Computed values

[PBEsol] tetragonal yttrium dicarbide (space group I4/mmm), -2% (001) biaxial strain: density of states N(E) averaged over approximately E_F ± 0.2 eV = 0.250 states/eV per atom, mean Fermi velocity ⟨v_F⟩ = 9.488 10⁵ m/s, elastic strain energy = 10.06 meV per atom, average in-plane normal stress (+ tensile, − compressive) = -6.310 GPa